First-principles data

Crystal, Space group, System, Method, Surface energy per unit area [J m⁻²]
PdAu₂, "R3̄m, #166", "(112̄0) surface plane, t_film = 5.7 Å", PET-MAD-S 1.6 (machine-learned potential), 1.29